Computed values

Ge3C [P63mc] by DFT-PBEsol -> electronic density of states near the Fermi level (within about 0.2 eV) 0.183 states/eV per atom
La3Y3TaNbO14 [No. 1] by SevenNet-0 (machine-learned potential) -> VRH shear modulus G 64.81 GPa, E_VRH 161.5 GPa, maximum zone-centre vibrational frequency of the computational cell 810.1 cm-1, energy relative to the composition-weighted average of La3Y3Ta2O14 and La3Y3Nb2O14 in their Pm forms -0.078 meV/atom, polycrystalline Poisson's ratio ν (Hill average) 0.246, longitudinal wave velocity of the polycrystalline aggregate 5.578 km/s